DFT results

Ti(NMe2)4 adsorbed on fluorinated rutile TiO2(110), with 5.2 terminal F and 5.2 bridging F per nm², coverage 0.87 per nm², intact; r²SCAN+rVV10 (remark: the gap nearly closes, so it's sensitive to the cell and method; the surface is metastable, as it has a lower form; at best metastable, as a reacted form is lower in r2SCAN+rVV10); total Bader charge summed over the adsorbate atoms, net of nuclear charge: 0.97 e; adsorption-induced vacuum level shift: -2.60 eV; size of the Hirshfeld-partitioned spin moment on the adsorbed species: 0.99 μ_B